Computed values

1. Rb3MnRh2Sn5O16 (space group P-1): r2SCAN shear modulus μ 26 GPa, E-modulus 69 GPa
2. Ca5V3O13 (space group P-6): r2SCAN shear modulus μ 31 GPa, E-modulus 82 GPa
3. perovskite VCdO3: r2SCAN shear modulus μ 88 GPa, E-modulus 233 GPa
4. Cu2O (space group #39): r2SCAN+U shear modulus μ 7 GPa, E-modulus 21 GPa [experiment: Cu2O (cuprite, Pn-3m): shear modulus = 10.35 GPa, Young's modulus = 30.12 GPa]
5. Ru3Ta2La (space group #123): r2SCAN shear modulus μ 63 GPa, E-modulus 168 GPa
6. NbNaS6 (space group #9): r2SCAN+rVV10 shear modulus μ 13 GPa, E-modulus 33 GPa
7. Ru3MgSi4 (space group #2): r2SCAN+rVV10 shear modulus μ 119 GPa, E-modulus 298 GPa
8. ThSiC2 (space group #122): r2SCAN shear modulus μ 81 GPa, E-modulus 209 GPa
9. LiMgSb (space group P63mc): r2SCAN+rVV10 shear modulus μ 20 GPa, E-modulus 51 GPa
10. Sc2As (space group #68): r2SCAN shear modulus μ 51 GPa, E-modulus 127 GPa
11. ZnSeO3 (space group Pbca): r2SCAN shear modulus μ 27 GPa, E-modulus 69 GPa
12. CsTlSe2H2 (space group #87): r2SCAN+rVV10 shear modulus μ 5 GPa, E-modulus 12 GPa
13. Na3SbO4 (space group #13): r2SCAN+rVV10 shear modulus μ 54 GPa, E-modulus 133 GPa
14. AlPtLi3 (space group #160): r2SCAN shear modulus μ 27 GPa, E-modulus 69 GPa
15. Al13Ni3Ta8 (space group #166): r2SCAN shear modulus μ 134 GPa, E-modulus 322 GPa
16. Al2Ir2Os2ZrHf (space group #115): r2SCAN shear modulus μ 130 GPa, E-modulus 331 GPa
17. Ni5Si4 (space group #11): r2SCAN shear modulus μ 74 GPa, E-modulus 195 GPa
18. Al2Be3PbO7 (space group #186): r2SCAN shear modulus μ 116 GPa, E-modulus 288 GPa
19. Co2FeSi (space group F-43m): r2SCAN shear modulus μ 92 GPa, E-modulus 240 GPa
20. Zr2Ni3Pd3 (space group P3m1): r2SCAN shear modulus μ 84 GPa, E-modulus 219 GPa
21. PaLiO3 (space group #63): r2SCAN+rVV10 shear modulus μ 69 GPa, E-modulus 178 GPa
22. AlW2Ti2C3 (space group #166): r2SCAN shear modulus μ 152 GPa, E-modulus 380 GPa
23. TiGdSiO5 (space group #55): r2SCAN+U shear modulus μ 97 GPa, E-modulus 250 GPa
24. ordered Sn0.5Ge8.5As (space group #160): r2SCAN+rVV10 shear modulus μ 44 GPa, E-modulus 107 GPa
25. Ta4Zr3Y4C8 (space group #12): r2SCAN shear modulus μ 91 GPa, E-modulus 224 GPa
26. Ba12Br5F19 (space group #189): r2SCAN shear modulus μ 22 GPa, E-modulus 57 GPa
27. Ta2W7 (space group P-1): r2SCAN shear modulus μ 130 GPa, E-modulus 340 GPa
28. Cd10LaCa11As9Se9 (space group #8): r2SCAN+rVV10 shear modulus μ 31 GPa, E-modulus 79 GPa
29. BiOCl (space group R-3m): r2SCAN+rVV10 shear modulus μ 16 GPa, E-modulus 41 GPa
30. Hf2Ba3O7 (space group #139): r2SCAN shear modulus μ 75 GPa, E-modulus 189 GPa
31. Ni3Co (space group #65): r2SCAN shear modulus μ 100 GPa, E-modulus 261 GPa
32. SnTa2O6 (space group C2/c): r2SCAN+rVV10 shear modulus μ 73 GPa, E-modulus 185 GPa